First-principles data

Compound, Symmetry, Theory, Remark, Hole mass (harmonic mean over directions) [m_e]
tetragonal HfWO5, I4mm, GGA-PBEsol, doubtful, 1.562